[r2SCAN] tetragonal Li6Ag3Sn intermetallic [P4/mmm]: bulk modulus = 34 GPa